crystal, symmetry, theory, remark, highest Γ-point phonon frequency [cm^-1]
ordered In0.75Al0.25P0.5As0.5, "P3m1, No. 156", DFT (r2SCAN), without LO-TO splitting, 376
Mg2 S3 Zn1, "Cc, No. 9", DFT (PBEsol), without LO-TO splitting, 352